Calculated properties

compound; space group; case; theory; remark; result
Bi4Sb2S3; P-3m1; +2.25% biaxial strain in the (0001) plane, other dimensions held; DFT (LDA); -; "strain energy per atom 10.54 meV atom⁻¹; average in-plane stress (tensile positive) 2.825 GPa"
Tl3VO4; Imm2; -; HISS; -; calculated energy gap 3.8 eV
ordered In0.75Al0.25As0.5Sb0.5; P3m1, no. 156; -; DFT (PBEsol); -; cell volume per atom 30 Å³ per atom
La2O2Te; I4/mmm; +2.25% uniaxial strain along [110]; DFT (r2SCAN); -; "lowest optical phonon frequency at Γ (imaginary shown as negative) 63.73 cm-1; average lattice thermal conductivity at 300 K 7.091 W/(m K); in-plane (⊥ c) lattice thermal conductivity at 300 K 8.820 W/(m K); c-axis phonon thermal conductivity κ_ph at T = 300 K 3.634 W/(m K); lattice thermal conductivity (κ_xx + κ_yy + κ_zz)/3 at 300 K with one isotope per element 7.256 W/(m K)"
Y4Al2O; I4/mmm, no. 139; -; WC; doubtful: the average over energy may be far from the value at the Fermi level itself, and can even change the other way; mean density of states in a window of roughly ±0.2 eV centred on E_F 0.598 states/eV per atom
zinc-blende AlSb; -; shear strain of +0.75% between the [110] and [001] directions; DFT (r2SCAN); -; "strain energy per atom 0.213 meV atom⁻¹; σ_shear 0.310 GPa"
Ta2Ti2CN; P-3m1, no. 164; -; WC; -; cell volume per atom 13 Å³ per atom
HfNi2Si2; I4/mmm, no. 139; +2% axial strain along [001] at fixed cross-section; MS-B86bl; -; "mean density of states in a window of roughly ±0.2 eV centred on E_F 0.548 states/eV per atom; strain energy per atom 4.596 meV atom⁻¹; tension-positive uniaxial stress 5.349 GPa"
SnGeSiO6; P312, no. 149; (0001) biaxial strain, ε = -1.5%; N12; -; "average ε_∞ 3.900; directionally averaged long-wavelength refractive index 1.975; n_e − n_o -0.013"
MgRhZn; Amm2, no. 38; -; DFT (r2SCAN); without LO-TO splitting; highest phonon wavenumber at q = 0 (without LO–TO splitting) 332 cm-1
Ge4C; R3m; +2% biaxial strain in the (0001) plane; DFT (PBEsol); -; cell volume per atom 19 Å³ per atom
Sr5TeS3Se; Cm; -; SevenNet-0 (machine-learned potential); -; E_form -2.0 eV/atom